Crystal & Symmetry & Functional & Remark & Excess enthalpy over a mechanical mixture of Pmmm Cu$_3$AgO$_4$ and Pmmm Li$_3$AgO$_4$ [meV/atom] \\
\hline
Li$_2$CuAgO$_4$ & #25 & DFT-HSE06 & doubtful: it includes the strain energy of another functional's geometry & -23.32 \\